formula; case; functional; remark; activation energy of the defect's diffusivity (charge +1, 100 to 400 °C) [eV]; log10 of the diffusivity's Arrhenius prefactor in cm²/s (charge +1, 100 to 400 °C)
interstitial H in a-InGaZnO4 cooled at a rate of 3 K ps⁻¹; model 8 (168 atoms/cell); HISS + transition-state theory with r²SCAN prefactors; "a learned potential made the glass; the activation energy is too high, to judge by measurements"; 1.20; -2.2